Computed values

- gas-phase reaction Rh(CO)4 → Rh(CO)3 + CO: PBE0-D3(BJ) initial-state Rh-C bond length for the ligand that is lost 1.929 Å, summed Wiberg-Mayer bond order to the departing ligand 0.75, k_rel (relaxed force constant) of the bond undergoing dissociation 210 N/m, atoms-in-molecules (AIM) charge on the leaving ligand in the reactant -0.12 e, electronic dissociation energy with fragments kept at their geometries in the reactant 129 kJ mol⁻¹
- gas-phase reaction RhCp(vtms)(CO) → RhCp(vtms) + CO, vtms: vinyltrimethylsilane: PBE0-D3(BJ) initial-state Rh-C bond length for the ligand that is lost 1.821 Å, summed Wiberg-Mayer bond order to the departing ligand 1.09, k_rel (relaxed force constant) of the bond undergoing dissociation 347 N/m, atoms-in-molecules (AIM) charge on the leaving ligand in the reactant -0.16 e, electronic dissociation energy with fragments kept at their geometries in the reactant 255 kJ mol⁻¹